| crystal | system | theory | minimum bond length from adsorbed-species oxygen to surface ruthenium [Å] | d_C–H of the adsorbed species [Å] | d_C–O of the adsorbed species [Å] |
|---|---|---|---|---|---|
| CH$_{3}$O on Ru(0001) with 1.9 chd nm⁻² preadsorbed | 1.59 nm² cell, chd: 1,3-cyclohexadiene | rev-vdW-DF2 | 2.14 | 1.10 | 1.43 |